First-principles data

Task: estimate the transition-state theory on optB88-vdW//r²SCAN+rVV10 result for RuO4 adsorbed on a full inhibitor layer of butanoic acid (bound by nPrCOOH + OH* → C4H7O2* + H2O; 3.4 per nm²) on amorphous SiO2 with 4.1 OH per nm² (1.45 nm² cell) (remark: not checked against measurements; one patch of a glass that a learned potential made; the slab has a lower form; with estimated vibrations).
Answer: Arrhenius E_a for molecular desorption at 250 °C 0.48 eV, log10(k_des/s⁻¹) for molecular desorption at 150 °C 9.6, log10(k_des/s⁻¹) for molecular desorption at 250 °C 10.7 and log10(k_des/s⁻¹) for molecular desorption at 350 °C 11.5